Computed values

## thermal (plasma-free) ALD of Rh on Rh(111), Rh(CH₂CHCH₂)(CO)₂ + HCHO chemistry, doses: 10 Pa for 2 s then 100 Pa for 10 s, with 5 s purges
a mean-field microkinetic model on optB88-vdW//rev-vdW-DF2 (worse than guessing on published processes) results
remark: this model missed its lab check; the model has no sink for the precursor's carbon, so any that stays limits growth; unlimited, CVD-like growth from an endless supply of gas, with solid C favoured
net growth per cycle (GPC) of Rh at 200 °C: 0.72 atoms/nm²